Calculated properties

formula	symmetry	case	functional	calculated E_gap [eV]
Pt2GeSi	Pmn21	(100) surface, 7.3 Å film	optB88-vdW	0.00
PbSe	-	(110)-oriented film, ~13 Å thick, outermost Pb replaced by Cd	rev-vdW-DF2	0.19
PtSeTe(10-10)	P-3m1	thickness t = 17.0 Å	DFT (PBEsol)	0.00
GaAlB2N4	P3m1	-	PBE0@PBE	5.58